Simulation summary

compound  space group  case  theory  remark  result
TiPdGe  P-62m  (10-10) surface, 9.5 Å film  PBEsol  -  electron work function 4.53 eV
TaMoS4  P-6m2, hexagonal  neutral vacancy on the S sublattice (next to 3 Ta), 24-site supercell, all Δμ = 0 relative to the elemental phases  optB88-vdW  doubtful: it includes the strain energy of another functional's geometry  E_form 2.99 eV
WSSe  P-3m1  sheet, 2 layers  PBE  -  E_vac − E_VBM 4.44 eV
RuPdSi2  P21  (001) surface, 4.7 Å film  PBEsol  -  surface energy per unit area 1.43 J/m²
(11-20) Li2NbBiO6 surface  R-3, rhombohedral  10.4 Å slab  PBEsol  -  avg. NN distance rNN 1.945 Å; slab thickness d between the centres of the outermost atoms 9.717 Å; minimum atomic pair distance r_min 1.767 Å
PbSb2O6-type strontium metaantimonate  -  neutral vacancy on the Sb sublattice, 27 atoms/cell  PBEsol  -  average displacement of first-nearest-neighbor atoms away from the defect site 0.176 Å; maximum atomic displacement in the host lattice 0.257 Å
(110) WCrN2 surface  I4mm, tetragonal  3.9 Å slab  PBE  doubtful  avg. NN distance rNN 1.897 Å; slab thickness d between the centres of the outermost atoms 2.170 Å; minimum atomic pair distance r_min 1.807 Å
Y3C2Br  P-3m1  (11-20) surface, 3.6 Å film  LDA  -  avg. NN distance rNN 2.298 Å; slab thickness d between the centres of the outermost atoms 2.262 Å; minimum atomic pair distance r_min 2.151 Å
In3PAsSb  Cm  -  r²SCAN  -  a-axis length 14.51 Å; b 4.376 Å; c-axis lattice parameter 6.180 Å; density ρ 5.352 g/cm^3; avg. NN distance rNN 2.622 Å; conventional unit cell angle β 115.2 °
CaF2-type nickel disilicide  -  -  r²SCAN  -  density of states within about 0.2 eV of the Fermi energy 0.272 states/eV per atom; average electron speed at the Fermi level 6.643 10⁵ m/s
Sb2SeTe2  -  N incorporated on the Se sublattice (6-fold site) in a sheet, 1/4 substitution  PBE+D3(BJ)  doubtful  electron work function 4.90 eV
(110) titanium monoaluminide surface  Pmmm, orthorhombic  4.7 Å slab  PBEsol  -  avg. NN distance rNN 2.671 Å; slab thickness d between the centres of the outermost atoms 2.565 Å; minimum atomic pair distance r_min 2.612 Å
(100) yttrium orthotantalate surface  I-4m2, tetragonal  6.0 Å slab  revPBE  -  conduction band minimum below the vacuum level 3.55 eV
InSbSe3  R3m, rhombohedral  nanosheet, layer count 1  PBE+D4  -  cleavage energy Ecl 0.39 J/m²
Mo2ReS5Se  Cm, monoclinic  nanosheet, 2 ML  PBE+D3(BJ)  -  avg. NN distance rNN 2.408 Å; thickness d from the bottommost to the topmost atom 9.464 Å; mean interlayer spacing ⟨d⟩ 6.102 Å
(110) CsCl-type LiHg surface  -  4.6 Å slab  PBEsol  -  surface energy per unit area 0.63 J/m²